Calculated properties

Formula; Case; Method; Half the trace of the surface stress tensor (tensile positive) [N/m]
half-Heusler ScNiSb; (110) slab, terminated by ScNiSb over ScNiSb; DFT (r2SCAN); 1.0